Computed values

* amorphous In-Ga-Zn-O (In:Ga:Zn = 5:1:3), O atom (bonded to 2 In and 1 Ga; 3.34 Å from the defect) at an O vacancy (charge 0; the missing O was bonded to 2 In and 2 Zn; nearest metals In at 1.4 Å, Zn at 1.8 Å, Zn at 2.6 Å, In at 2.6 Å and Zn at 3.1 Å): LAK on r2SCAN geometries (remark: such values missed their lab check; a learned potential made the glass) ¹⁷O quadrupole coupling C_Q (eQV_zz/h) 5.45 MHz
* gaseous CrOCl4, name: tetrachlorooxochromium: ωB97M-V without VV10//ωB97X-D3(BJ) (remark: spin-contaminated) dipole moment μ 1.93 D
* neutral H atom interacting with a neutral P atom in vacuum, lowest state identified, negative values mean the phosphorus end is negative: scalar-relativistic r2SCAN dipole moment at a separation of 0.05 Å -0.23 D, dipole moment at a separation of 0.07 Å -0.41 D, dipole moment at a separation of 0.1 Å -0.63 D, dipole moment at a separation of 0.125 Å -0.74 D, dipole moment at a separation of 0.15 Å -0.79 D, dipole moment at a separation of 0.2 Å -0.78 D
* threefold-coordinated Ge atom bonded to two Ge and one O, close to the GeO2/Ge(001) interface, 0.9 Å into the Ge from interface 1, total charge 0, reaction: Ge-H + H2O → Ge-OH + H2: r²SCAN (remark: one path at one site in one model; an end point may not be fully relaxed; more than one step, with one saddle converged; the products have a lower arrangement; not checked against measurements) E_a,rev 0.51 eV
* tetragonal (P42/nmc) ZrO2:Al with Al at a cation-site fraction of 6.25% and compensating V_O at an O-site fraction of 1.56%, +1% biaxial strain relative to the polar phase's (001) plane, lowest-energy orientation for this phase, one Zr30Al2O63 SQS cell: r2SCAN+rVV10 (remark: not checked against measurements; the tetragonal cell is distorted, and is tetragonal only on average) pseudocubic short-axis length 5.051 Å, intermediate edge length of the pseudocubic cell 5.094 Å, longest pseudocubic lattice constant 5.309 Å
* Hf(NEtMe)4 adsorbed on fluorinated α-Al2O3(0001), with 15.3 bridging F per nm², coverage 0.73 per nm², intact: r2SCAN+rVV10 (remark: not checked against measurements) ΔE_ads (negative means binding) -0.73 eV
* the reaction CH3CHC(O)CCHCHC* + O* → CH3CC(O)CCHCHC* + OH* on Ir(111): rev-vdW-DF2 (remark: not checked against measurements) reaction energy at infinite separation of the adsorbed species 0.17 eV
* Re(0001) with 3.8 Cl per nm² on its terrace, etch step *ReCl4 + *Cl → ReCl5(g) (the Re is an adatom, and takes Cl from the terrace), 1.05 nm² cell: r2SCAN+rVV10 (remark: not checked against measurements; a higher saddle may lie on the way; the open-shell product is less sure) effective barrier including desorption, defined as the largest rise from any state to a later state 6.02 eV
* hydroxylated m-ZrO2(-111) slab carrying 4.5 bridging OH per nm², reaction O-H* + Hf(OtBu)4 → O-Hf(OtBu)3* + tBuOH (Hf(OtBu)4 = tetrakis(tert-butoxo)hafnium), 1.33 nm² slab cell, gas phase at 10 Pa: transition-state theory on r2SCAN+rVV10 (remark: this method missed its lab check on sticking probabilities; includes a rearrangement of the surface) log10 of the net turnover frequency in s⁻¹ at 150 °C, neglecting competing reactions 4.1, log10 of the net turnover frequency in s⁻¹ at 250 °C, neglecting competing reactions 4.0, log10 of the net turnover frequency in s⁻¹ at 350 °C, neglecting competing reactions 4.0, log10 of the net turnover frequency in s⁻¹ at 450 °C, neglecting competing reactions 4.0
* the gas-phase ion-pair formation e⁻ + RhMe(CO) → RhMe⁻ + CO⁺ + e⁻: PBE0-D3(BJ)//ωB97X-D3(BJ) (remark: not checked against measurements) thermochemical threshold E_th(0 K) 15.31 eV
* Si, zinc–iron defect pair (Zn_Si–Fe_i), charge 0, spin 2, about Cs symmetry, nucleus: Si with 4 Si at 2.36 to 2.41 Å and 1 Fe at 2.75 Å, 2.75 Å from the atom with the most spin: r2SCAN on HSE06 geometries (remark: the isotropic part lacks core polarization) isotropic hyperfine constant a(²⁹Si) -7.50 MHz, A_dip(²⁹Si) (A∥ = A_iso + 2A_dip) -1.15 MHz
* amorphous In-Ga-Zn-O (In:Ga:Zn = 3:1:1), In atom (neighbours O at 2.13, 2.14, 2.17, 2.19, 2.29 and 2.37 Å; nearest metal In at 3.32 Å; 3.05 Å from the defect) at interstitial H (charge +1; as a hydroxyl; nearest metals Zn at 2.5 Å, In at 2.7 Å, Zn at 2.7 Å, In at 2.8 Å and Zn at 2.8 Å): LAK ΔSCF on r2SCAN geometries (remark: not checked against measurements; a learned potential made the glass; without the cell's charged background, about 0.2 eV higher per unit of positive charge) In 3d core-level shift (CLS) from the mean In binding energy in the pristine film 0.10 eV
* neutral Ga atom interacting with a neutral Ge atom in vacuum, lowest-energy state found, with respect to the isolated atoms: scalar-relativistic PBE0 (remark: not checked against measurements) potential energy of interaction with the atoms 1.2 Å apart 39.94 eV, potential energy of interaction with the atoms 1.3 Å apart 25.34 eV, potential energy of interaction with the atoms 1.4 Å apart 15.95 eV, potential energy of interaction with the atoms 1.5 Å apart 9.777 eV, potential energy of interaction with the atoms 1.6 Å apart 5.683 eV, potential energy of interaction with the atoms 1.8 Å apart 1.188 eV
* amorphous In-Ga-Zn-O (In:Ga:Zn = 3:1:2), In atom (neighbours O at 2.07, 2.15, 2.16, 2.20 and 2.23 Å; nearest metal Zn at 3.23 Å; 4.2 Å from the defect) at interstitial H (charge 0; as H on metal; nearest metals Zn at 1.7 Å, In at 1.9 Å, In at 2.8 Å, Zn at 2.9 Å and Zn at 3.0 Å): LAK on r2SCAN geometries (remark: a learned potential made the glass; the structure isn't a minimum in HSE06; this form is never the stable one in HSE06) atomic s spin population ρ_s in the PAW sphere -0.004 electrons, α minus β p-electron population in the atom's PAW sphere -0.004 electrons, n_d↑ − n_d↓ in the atom's PAW sphere 0.002 electrons
* TaN (Fm-3m), randomly placed Si atoms on Ta sites, 12.0 per 100 lattice sites, or 24% of the Ta sites: LDA on PBEsol geometries (remark: the perfect host distorts too; many defects may have changed form on relaxing) DOS at E_F 0.26 states/(eV atom)
* amorphous HfO2 with 6.7 OH per nm², hexafluoroacetylacetone (enol) adsorbed, 1.19 nm² cell: rev-vdW-DF2//r2SCAN+rVV10 (remark: not checked against measurements; one patch of a glass that a learned potential made) molecular adsorption energy (negative if bound) -0.90 eV
* W(110)/wz-Al0.67Sc0.33N(0001)/W(110) heterostructure under short-circuit conditions, 8 cation planes thick, ordered alloy with zigzag chains of the rarer cation, bcc W strained to fit the film, abrupt single-domain model, at the interface that the polarization points away from: r2SCAN+rVV10 (remark: not checked against measurements) areal density of contacts between scandium in the film and tungsten in the electrode 15.7 per nm², smallest interatomic separation between film-side Sc and electrode-side W 2.70 Å, average contact length d_avg from scandium in the film to tungsten in the electrode 3.31 Å
* wurtzite GaN (P63mc), interstitial Ta: HSE Ta–N nearest-neighbour bond length for charge +5 1.86 Å, Ta–N nearest-neighbour bond length for charge +1 2.00 Å
* perovskite CaTiO3 with 1 Y for Ti and 1 Ta for Ti in 8 formula units, lowest arrangement found, stress-free, space group P1, pseudocubic axes a ≤ b ≤ c: r2SCAN+rVV10 (remark: this method missed its lab check; the cell is polar, so this may be a frozen ferroelectric's response) soft-mode frequency along the a axis 92 cm⁻¹, frequency of the soft mode polarized along b 53 cm⁻¹, soft TO mode frequency for E ∥ c 81 cm⁻¹, ratio of the soft-mode dielectric strength to the ionic permittivity along a 0.21, relative weight of the soft mode in the phonon part of the permittivity (E ∥ b) 0.72, Δε_soft/ε_ion along c 0.25
* H-passivated Si(001)-2×1, except at the reaction site, with a single subsurface Sb atom just below that site, reaction Cl* + H* → HCl(g) (recombinative desorption) at neighbouring atoms of two dimers in one row (Si-Cl and Si-H), lateral cell area of 2.36 nm²: transition-state theory on RPBE//r2SCAN+rVV10 (remark: r2SCAN+rVV10 missed its lab check on barriers; the products lie above the transition state) log10(k/s⁻¹) at 400 °C 0.0, log10(k/s⁻¹) at 600 °C 3.1, log10(k/s⁻¹) at 800 °C 5.1, log10(k/s⁻¹) at 1000 °C 6.4
* bare TiN(100) vs. amorphous SiO2 (4.1 OH nm⁻²), initial uptake of RuO4 after the inhibitor pyrrole (100 Pa; a full layer wherever it stays), p_precursor = 10 Pa: transition-state theory on optB88-vdW//r2SCAN+rVV10 (no better than guessing on published processes) (remark: r2SCAN+rVV10 missed its lab check on sticking probabilities; first steps on ideal surfaces, not a film's selectivity; one patch of a glass that a learned potential made; the limits are for a further step that takes 1 s or no time; the slab has a lower form; this approach missed its lab check on selectivity; uptake on SiO2 is rough; uptake on TiN(100) may be too high) lower limit of the base-10 logarithm of the rate of uptake on TiN(100) relative to that on SiO2 at 150 °C 10.1, lower limit of the base-10 logarithm of the rate of uptake on TiN(100) relative to that on SiO2 at 250 °C 9.0, lower limit of the base-10 logarithm of the rate of uptake on TiN(100) relative to that on SiO2 at 350 °C 8.2, upper limit of log10 of the uptake rate on TiN(100) over that on SiO2 at 150 °C 22.2, upper limit of log10 of the uptake rate on TiN(100) over that on SiO2 at 250 °C 21.1, upper limit of log10 of the uptake rate on TiN(100) over that on SiO2 at 350 °C 20.3
* Si2 Ta1 (P6222), lithium substitutional on silicon (LiSi), chemical-potential range limited by precipitation of the pure elements or by vacancies forming spontaneously, without other compounds as competing phases: optB86b-vdW on r2SCAN geometries (remark: not checked against measurements) dissolution energy of Li from bulk Li (Ta-rich) 0.09 eV, dissolution energy of Li from bulk Li (Si-rich) 0.77 eV
* P in place of one Si atom in the top plane of the Si-terminated MnP-type RhSi(011) surface, axes b < a < c: rev-vdW-DF2 (remark: this method missed its lab check on pure metals) substitution energy of P for Si (P referenced to gas-phase PH3 minus 3/2 H2, Si to solid Si) -0.36 eV, segregation energy relative to the equivalent site 4.2 Å below the surface (negative if this site is favored) -0.20 eV
* gaseous TaCl4(OMe)⁺, doublet, cation of: tetrachloro(methoxo)tantalum: ωB97X-D3(BJ) maximum Hirshfeld spin population on a single Cl atom 0.50, Hirshfeld spin density on the methoxy group 0.00